DFT results

Crystal	Case	Method	Remark	Result
α-Ga2O3 (R-3c) with Ta on 6.25% of the Ga sites (2.6×10²¹ cm⁻³)	periodic array of neutral dopants, at the undoped r2SCAN lattice, no spin-orbit coupling	TASK on r2SCAN geometries	not checked against measurements; dopant states pin the Fermi level, so the carrier count is an estimate	root-mean-square matrix element for electron scattering by dopants, multiplied by the cell volume, at wavevector transfer 0.86 Å⁻¹ and 1.91 eV from the band edge 20 eV Å³
antimony-doped TiO₂ in the anatase (I41/amd) structure (Sb on 3.12% of Ti sites, 9.1×10²⁰ Sb atoms per cm³)	periodic charge-neutral doping, pristine r2SCAN lattice constants, SOC not included	r²SCAN	not checked against measurements	root-mean-square matrix element for electron scattering by dopants, multiplied by the cell volume, at wavevector transfer 0.66 Å⁻¹ and 0.12 eV from the band edge 38 eV Å³
Sn-substituted cubic SrTiO₃ (Pm-3m) ([Sn] = 2.1×10²¹ cm⁻³, 12.5% of Ti sites)	periodic charge-neutral doping, pristine r2SCAN lattice constants, SOC not included	HSE06 on r2SCAN geometries	not checked against measurements; forms that distort the whole host were lower	root-mean-square matrix element for electron scattering by dopants, multiplied by the cell volume, at wavevector transfer 0.80 Å⁻¹ and 0.09 eV from the band edge 160 eV Å³
MgZnO₂ (Pmc21) with Al replacing 6.25% of the Mg atoms, i.e. 1.3×10²¹ Al atoms per cm³	ordered alloy, neutral dopants in a periodic supercell, undoped r2SCAN lattice parameters, without SOC	r²SCAN	not checked against measurements	root-mean-square matrix element for electron scattering by dopants, multiplied by the cell volume, at wavevector transfer 0.74 Å⁻¹ and 1.26 eV from the band edge 27 eV Å³
β-Ga₂O₃ (space group C2/m) doped with 3.2×10²¹ cm⁻³ I (5.56% substitution on the O sublattice)	periodic charge-neutral dopants, site bordering 3 Ga (1 fourfold-coordinated), lattice of the undoped crystal from r2SCAN, no spin-orbit coupling	LAK on r2SCAN geometries	not checked against measurements	root-mean-square matrix element for electron scattering by dopants, multiplied by the cell volume, at wavevector transfer 0.87 Å⁻¹ and 1.74 eV from the band edge 72 eV Å³
2H-MoTe₂ (space group P63/mmc) with Re replacing 3.12% of the Mo atoms (4.1×10²⁰ cm⁻³)	3D bulk layered phase, charge-neutral ordered dopants, undoped r2SCAN+rVV10 cell, mm2 dopant site, no spin-orbit	r2SCAN on r2SCAN+rVV10 geometries	not checked against measurements; another form is close in energy, and other methods may prefer it	root-mean-square matrix element for electron scattering by dopants, multiplied by the cell volume, at wavevector transfer 0.89 Å⁻¹ and 0.05 eV from the band edge 56 eV Å³
Ga:MgZnO₂ (Pmc2₁) at [Ga] = 6.6×10²⁰ cm⁻³, i.e. 3.12% of the Mg sites	ordered alloy, neutral dopants in a periodic supercell, undoped r2SCAN lattice parameters, without SOC	LAK on r2SCAN geometries	not checked against measurements	root-mean-square matrix element for electron scattering by dopants, multiplied by the cell volume, at wavevector transfer 0.56 Å⁻¹ and 0.78 eV from the band edge 110 eV Å³
S-doped 3C-SiC (F-43m) with 3.12% of the C sites substituted (1.5×10²¹ cm⁻³)	periodic charge-neutral doping, pristine r2SCAN lattice constants, SOC not included	HSE06 on r2SCAN geometries	not checked against measurements	root-mean-square matrix element for electron scattering by dopants, multiplied by the cell volume, at wavevector transfer 1.44 Å⁻¹ and 0.00 eV from the band edge 140 eV Å³
cubic SrTiO3 (Pm-3m) with Nb on 12.5% of the Ti sites (2.1×10²¹ cm⁻³)	periodic array of neutral dopants, at the undoped r2SCAN lattice, no spin-orbit coupling	r²SCAN	not checked against measurements; forms that distort the whole host were lower	root-mean-square matrix element for electron scattering by dopants, multiplied by the cell volume, at wavevector transfer 0.80 Å⁻¹ and 0.09 eV from the band edge 37 eV Å³
Zn₂SnO₄ (P₄₁₂₂) containing 7.7×10²⁰ cm⁻³ substitutional Si on Zn sites (3.12% site fraction)	neutral dopant in a periodic supercell, site coordinated by 4 O, undoped r2SCAN lattice parameters, site symmetry 2, without SOC	r²SCAN	not checked against measurements; another form is close in energy, and other methods may prefer it	root-mean-square matrix element for electron scattering by dopants, multiplied by the cell volume, at wavevector transfer 0.63 Å⁻¹ and 1.11 eV from the band edge 90 eV Å³
InGaZnO4 (R3m) with Sb on 4% of the Zn sites (4.9×10²⁰ cm⁻³)	crystal with Ga and Zn in separate layers, periodic array of neutral dopants, at the undoped r2SCAN lattice, site symmetry m, no spin-orbit coupling	LAK on r2SCAN geometries	not checked against measurements	root-mean-square matrix element for electron scattering by dopants, multiplied by the cell volume, at wavevector transfer 0.50 Å⁻¹ and 0.80 eV from the band edge 170 eV Å³
cubic SrTiO3 (Pm-3m) with Hf on 6.25% of the Ti sites (1.0×10²¹ cm⁻³)	periodic array of neutral dopants, at the undoped r2SCAN lattice, no spin-orbit coupling	LAK on r2SCAN geometries	not checked against measurements; forms that distort the whole host were lower	root-mean-square matrix element for electron scattering by dopants, multiplied by the cell volume, at wavevector transfer 0.80 Å⁻¹ and 0.09 eV from the band edge 75 eV Å³
anatase TiO2 (I41/amd) with Ce on 1.56% of the Ti sites (4.6×10²⁰ cm⁻³)	periodic array of neutral dopants, at the undoped r2SCAN lattice, no spin-orbit coupling	TASK on r2SCAN geometries	not checked against measurements	root-mean-square matrix element for electron scattering by dopants, multiplied by the cell volume, at wavevector transfer 0.66 Å⁻¹ and 0.12 eV from the band edge 69 eV Å³
ZnSe (F-43m) with Br replacing 1.56% of the Se atoms (3.4×10²⁰ cm⁻³)	periodic charge-neutral doping, pristine r2SCAN lattice constants, SOC not included	r²SCAN	not checked against measurements	root-mean-square matrix element for electron scattering by dopants, multiplied by the cell volume, at wavevector transfer 0.48 Å⁻¹ and 0.94 eV from the band edge 61 eV Å³
Se-substituted GaP (F-43m, P-site dopant fraction 6.25%, dopant concentration 1.5×10²¹ cm⁻³)	periodic charge-neutral doping, pristine r2SCAN lattice constants, SOC not included	HSE06 on r2SCAN geometries	not checked against measurements	root-mean-square matrix element for electron scattering by dopants, multiplied by the cell volume, at wavevector transfer 1.15 Å⁻¹ and 0.03 eV from the band edge 93 eV Å³
GaSb (F-43m) with Tl on 3.12% of the Ga sites (5.5×10²⁰ cm⁻³)	periodic array of neutral dopants, at the undoped r2SCAN+rVV10 lattice, no spin-orbit coupling	TASK on r2SCAN geometries	not checked against measurements	root-mean-square matrix element for electron scattering by dopants, multiplied by the cell volume, at wavevector transfer 0.89 Å⁻¹ and 0.14 eV from the band edge 7 eV Å³